Task: estimate the r2SCAN meta-GGA result for the N-doped (20-21)[1-210] symmetric tilt GB in hcp Ru (most stable site, solute coverage of 1 atom per 0.72 nm²).
Answer: shortest N-Ru distance from the solute 2.03 Å, Bader charge of the N solute -1.09 e and Voronoi volume of the N solute 9.3 Å³